Calculated properties

* product complex (PC) for the ligand exchange WH3Br2(g) + AlH3(g) → WH4Br(g) + AlH2Br(g), doublet spin state: ωB97M-V//ωB97X-D3(BJ) (remark: not checked against measurements; strong spin-orbit coupling is left out) enthalpy at 298 K relative to the separated reactants -190.1 kJ/mol
* Mo(110)/w-Al0.67Sc0.33N(0001)/Mo(110) capacitor in short circuit, 8 cation planes thick, ordered alloy with zigzag chains of the rarer cation, bcc Mo strained to fit the film, abrupt single-domain model, with Ta in place of the metal of the electrode's first plane at its top interface, polarized away from the top interface: TASK on r2SCAN+rVV10 geometries (remark: not checked against measurements) out-of-plane electric field in the film (negative if it opposes the polarization) 4.6 MV/cm
* adjacent substitutional niobium (on the tungsten site) and carbon (on the selenium site) in free-standing monolayer 2H-WSe2: HSE06 (remark: such sites, shapes and spins missed their lab check) distance from the Nb atom to its nearest neighbour, C (charge 0) 2.15 Å, Bader charge of the Nb atom (charge 0) 1.58 e, distance from the C atom to its nearest neighbour, W (charge 0) 1.98 Å, Bader charge of the C atom (charge 0) -1.09 e, net spin moment (charge -1) 0.0 μB, distance from the Nb atom to its nearest neighbour, C (charge -1) 2.07 Å
* atomic N adsorbed on bare diamond(100), with symmetric dimers (2×1), coverage 0.99 per nm²: RPBE-D3//r2SCAN+rVV10 (remark: the same calculation in r2SCAN+rVV10 missed its lab check) adsorption energy (negative if bound) -3.96 eV, adsorption energy (against half a free N2 molecule) 1.10 eV
* non-crystalline Ga-Zn oxide of metal composition Ga:Zn = 2:1, O atom (bonded to 3 Ga; 2.97 Å from the defect) at an O vacancy holding two H (charge 0; as two H on metals; the missing O was bonded to 2 Ga and 2 Zn; nearest metals Ga at 2.2 Å, Ga at 2.4 Å, Zn at 2.5 Å, Zn at 2.6 Å and Ga at 3.6 Å): r2SCAN (remark: not checked against measurements; a learned potential made the glass; with the core hole its sign may differ) initial-state O 1s binding-energy shift (relative to its element's mean in the defect-free film) -0.57 eV, initial-state O 1s binding-energy shift (relative to the same atom without the defect) -0.05 eV
* bare Pt(111) surface, F atom (in F5W; bonded to W; F-W 1.87 Å) of the adsorbed product of the step WF6 → WF5* + F*, coverage 0.94 × 10¹⁴ cm⁻²: r2SCAN on r2SCAN+rVV10 geometries (remark: the program warned about the relaxation's electronic state; the product may have lower forms; a charge-transfer final state, so the main line may lie higher) Bader charge of F (with the core hole, counting its charge) 0.03 e, adsorbate's gain of Bader electrons with the core hole (which overstates the charge transfer) 0.81
* substitutional H on one Si site 2.7 Å below the Si-terminated IrSi(011) surface, b < a < c setting: RPBE on rescaled rev-vdW-DF2 geometries (remark: the same calculation in rev-vdW-DF2 missed its lab check on pure metals) substitution energy (H taken from gaseous ½ H2, Si returned to solid Si) 2.86 eV
* rearranged form of fluorinated wurtzite ZnO(10-10), with F, recoil ejection of O from the surface, kick along the outward normal to the O atom, which has 3 O-Zn bonds to the surface and lies 1.73 Å below the highest atom, 1.34 nm² cell at 0 K, one trajectory after a recoil of 7.284 eV: r2SCAN molecular dynamics kinetic energy of the O along the normal (at 5.88 fs) 6.25 eV, kinetic energy of the O along the normal (at 12.64 fs) 3.93 eV, kinetic energy of the O along the normal (at 20.09 fs) 2.00 eV, kinetic energy of the O along the normal (at 32.65 fs) 1.11 eV, kinetic energy of the O along the normal (at 49 fs) 0.63 eV, kinetic energy of the O along the normal (at 70 fs) 0.41 eV
* the reaction Ru(C6H6)(chd)(g) + 17/2 CH3OH(g) → Ru(s) + 17/2 CO(g) + 12 CH4(g), chd: 1,3-cyclohexadiene: rev-vdW-DF2 (remark: this method missed its lab check, putting depositions too far uphill) electronic reaction energy -0.35 eV, reaction free energy with each gas at 1 bar (200 °C) -8.98 eV, reaction free energy with each gas at 1 bar (300 °C) -10.52 eV, reaction free energy with each gas at 1 bar (400 °C) -12.04 eV
* Mo((CH3)3CN)2(N(CH3)2)2* dissociating to Mo((CH3)3CN)(N(CH3)2)2* + (CH3)3CN* on Mo(110) with θ(Zn) = 14.3 nm⁻², slab area 1.75 × 10⁻¹⁴ cm² per cell: r2SCAN+rVV10//rev-vdW-DF2 (remark: the same calculation in rev-vdW-DF2 missed its lab check on clean surfaces' barriers; it binds differently on the clean surface) energy of the transition state less that on the clean surface, both relative to the gas 4.84 eV
* In_6 on clean Si(100)-p(2×2) with buckled dimers, no reaction with the surface: PBEsol (remark: the same calculation in r2SCAN+rVV10 missed its lab check; the flat form isn't level) energy of the heaped or upright form less the flat-lying form 1.15 eV
* 4H-SiC, complex formed by vanadium replacing silicon and arsenic replacing silicon, 4H polytype, charge 0, spin 1, on the hexagonal site of Si and the quasi-cubic site of Si, about Cs symmetry, nucleus: As with 4 C at 1.89 to 1.94 Å, part of the defect, 3.17 Å from the atom with the most spin: DD-PBE0 on HSE06 geometries (remark: the isotropic part lacks core polarization) isotropic ⁷⁵As hyperfine coupling a 80.1 MHz, axial ⁷⁵As hyperfine coupling b (A∥ = a + 2b) 2.32 MHz
* amorphous Ga-Zn oxide (Ga:Zn = 1:5), Zn atom (bonded to 3 O and 1 H; to 4 O without the defect; 1.81 Å from the defect) at an O vacancy holding two H (charge 0; as two H on metals; the missing O was bonded to 2 Ga and 1 Zn; nearest metals Ga at 1.8 Å, Zn at 2.0 Å, Ga at 2.8 Å, Zn at 3.2 Å and Zn at 3.3 Å): HSE06 on r2SCAN geometries (remark: such values missed their lab check; a learned potential made the glass; includes a lasting rearrangement of the glass) quadrupole coupling C_Q of ⁶⁷Zn 22.2 MHz
* [Cu(C4H5NO4)(H2O)2]/[Cu(C4H5NO4)(H2O)]⁻ + H2O couple in water, ligand, in any protonation state: L-aspartate: r2SCAN-D4/SMD//B3LYP-D4 with no outer waters and a literature proton hydration energy (remark: the same calculation in ωB97M-V/SMD missed its lab check; the method's mean absolute error on like measurements is 0.26 V) standard reduction potential vs SHE -0.21 V
* α-cristobalite SiO2(101) with 4.9 single silanols per nm², reaction Mg-O-H* + TiCl4 → Mg-O-TiCl3* + HCl (next cycle's ligand exchange; following O-H* + MgCp2 → O-Mg(C5H5)* + CpH and then O-Mg(C5H5)* + H2O → O-Mg(OH)* + CpH; the grafted Mg is bonded to two O and one OH of the surface), 1.63 nm² cell: transition-state theory on rev-vdW-DF2//r2SCAN+rVV10 (remark: r2SCAN+rVV10 missed its lab check on barriers; other bonds change too; the products lie above the transition state; the reference surface relaxed to a lower form; the starting fragment isn't quite the equation's) log10 of the rate constant of crossing the barrier in s⁻¹ (from the adsorbed state, 100 °C) 4.9, log10 of the rate constant of crossing the barrier in s⁻¹ (from the adsorbed state, 200 °C) 6.6, log10 of the rate constant of crossing the barrier in s⁻¹ (from the adsorbed state, 300 °C) 7.6, log10 of the rate constant of crossing the barrier in s⁻¹ (from the adsorbed state, 400 °C) 8.4
* product complex of the gas-phase ligand exchange Rh(CH2CHCH2)3 + Al(N(CH3)2)3 → Rh(CH2CHCH2)2(N(CH3)2) + Al(CH2CHCH2)(N(CH3)2)2, singlet state: ωB97X-D3(BJ) Rh-C distance (bond that the reaction breaks) 4.06 Å, Rh-C Mayer bond order (bond that the reaction breaks) 0.00, Al-N distance (bond that the reaction breaks) 1.91 Å, Al-N Mayer bond order (bond that the reaction breaks) 0.69, Rh-N distance (bond that the reaction forms) 2.21 Å, Rh-N Mayer bond order (bond that the reaction forms) 0.36
* gas-phase abstraction Mo((CH3)3CN)2Cl2 + OH → Mo(CH3C(CH2)(CH3)N)((CH3)3CN)Cl2 + H2O: ωB97M-V//ωB97X-D3(BJ) (remark: this method missed its lab check on activation energies) activation enthalpy at 298 K (from separated reactants, doublet path) -8.6 kJ/mol
* amorphous Ir72Ta18N10, melt-quenched, atoms at rest: PBEsol + Kubo-Greenwood (remark: the same calculation in r2SCAN missed its lab check on glasses; a learned potential made the glass) residual resistivity 129 μΩ cm
* the gas-phase ligand exchange NbI5 + SiCl4 → NbClI4 + SiCl3I: r2SCAN-D4//ωB97X-D3(BJ) (remark: not checked against measurements) activation enthalpy at 298 K (from separated reactants, singlet path) 103.7 kJ/mol
* reaction NiCl2* + SiCl3* → NiCl* + SiCl4* on Ni/Si-terminated NiSi(010) (axes b < a < c): rev-vdW-DF2 (remark: this method puts whole depositions too far uphill) reaction energy (each species adsorbed separately) 0.74 eV
* GaN(10-10) passivated by one OH on each outermost Ga and one H on each outermost N, with 1.0 HCl per nm² adsorbed, periodic surface cell, 0.99 nm² in area: rev-vdW-DF2//r2SCAN+rVV10 (remark: a rebuilt layer, which a real surface needn't reach) shift of the vacuum level from the unmodified surface (against the potential deep in the slab) 0.03 eV
* Si2N2O (No. 36), Cr_{i}, minimum-energy geometry along the jump path: r2SCAN (remark: not checked against measurements) relaxation volume (charge +1, Fermi level at the valence band top) -2.4 Å³, relaxation volume (charge +1, Fermi level at the conduction band bottom) 8.2 Å³
* vapor-phase abstraction reaction of Hf(CH3O)4 with oxygen atoms producing Hf(CH3O)3(HCHO) and OH: ωB97M-V//ωB97X-D3(BJ) (remark: this method missed its lab check on activation energies) activation enthalpy at 298 K (from separated reactants, triplet path) -15.1 kJ/mol
* adsorbed CH3CH2CH2 on Rh(100): rev-vdW-DF2 (remark: this method missed its lab check) formation energy (against CH4(g) and H2(g)) 1.37 eV
* InGaZnO4 (No. 10), nearest-neighbor N_{O}–Mg_{Zn} pair, cations ordered, O site, first shell of 2 Ga + 2 Zn with mean distance 1.99 Å, m_tot = 1 μB at q = +2 and 0 μB at q = +1, metastable (not lowest-energy) state at q = +1: r2SCAN (remark: one charge is never the lowest (negative U); the pair isn't bound at some charges; such barriers missed their lab check, and real ones can be far lower) classical capture barrier from the configuration-coordinate curves (hole capture at charge +1) 0.08 eV
* the gas-phase dissociative electron attachment e⁻ + SiBr(OMe)3 → SiBr(OMe)2 + OCH3⁻: CCSD(T)//ωB97X-D3(BJ) (remark: not checked against measurements) thermochemical threshold energy at 0 K 3.75 eV
* short-circuited Mo(110)/Pca2_1-ZrO2(001)/Mo(110) heterostructure, 8 cation planes thick, bcc Mo strained to fit the film, abrupt single-domain model, polarization counted from cubic fluorite, with 1 O removed for each outermost cation at its top interface: r2SCAN+rVV10 (remark: not checked against measurements; such voltages were far off in lab checks, mostly with the wrong sign) built-in voltage (top electron barrier minus bottom, at zero displacement field) -0.59 V
* ScCl2(NiPr2)⁺ → Cl⁺ + ScCl(NiPr2) in the gas phase: ωB97M-V//ωB97X-D3(BJ) (remark: not checked against measurements) dissociation energy at 0 K 10.61 eV
* gas-phase reaction between OsO4 and BCl3 yielding the addition product OsO3(BCl2O)Cl: ωB97X-D3(BJ) Hirshfeld charge on the Os in the product 0.92 e, Hirshfeld charge on the B in the product 0.19 e
* Ir(111), with a quarter layer of O in fcc hollows (2×2), gain peak (mostly the C-H stretch of CH2 bonded to two C; the lower in wavenumber of 2 such) in the infrared difference spectrum (after less before, reacting groups only, field normal to the surface, 20 cm-1 line width) of the step Ru(EtCp)2 → C14H17Ru* + H* (Ru(EtCp)2 dissociates at a C-H bond of an ethyl's CH3), 1.0 nm² cell: r2SCAN+rVV10 (remark: such values missed their lab check in r2SCAN+rVV10; the product may have lower forms) harmonic wavenumber 2779 cm-1
* rock salt MgO, nearest-neighbor H_{i}–Ga_{Mg} pair, charge -1, spin 1/2, about C3v symmetry, nucleus: O with 5 Mg at 1.94 to 2.24 Å and 1 H at 2.08 Å, 2.29 Å from the atom with the most spin, mean of 3 alike: HSE06 (remark: this charge is never the stable one) net p spin on the atom (in its PAW sphere) 0.021 electrons
* non-crystalline In-Zn oxide of metal composition In:Zn = 1:2, O atom (bonded to 2 In and 2 Zn; 2.92 Å from the defect) at interstitial H (charge +1; as a hydroxyl; nearest metals Zn at 2.4 Å, Zn at 2.4 Å, Zn at 2.5 Å, Zn at 2.6 Å and In at 2.6 Å): LAK on r2SCAN geometries (remark: such values missed their lab check; a learned potential made the glass; the sign means little, as η is near 1) quadrupole coupling C_Q of ¹⁷O -2.38 MHz